Calculated properties

Within DFT-LDA, monoclinic Sc2InAlGaN5 (space group C2/m, #12) (remark: doubtful: it includes the strain energy of another functional's geometry) is found to have an energy relative to the composition-weighted average of Sc2InAl2N5 and Sc2InGa2N5 in their R-3m forms of 3.792 meV atom⁻¹.